DFT results

Compound & Case & Functional & Shortest distance from the molecule's Hf to an inhibitor's H [Å] & Height of the precursor's Hf above the undisturbed layer's top heavy atom [Å] & Net Bader charge of the adsorbed molecule [e] \\
\hline
clean Ru(0001) & tetrakis(dimethylamido)hafnium adsorbed on a full inhibitor layer of 2,2,6,6-tetramethyl-3,5-heptanedione (enol) (bound by Hthd → C11H19O2* + ½ H2; 1.9 per nm²), supercell area of 1.57 nm² & r2SCAN+rVV10 & 3.16 & 3.3 & 0.01 \\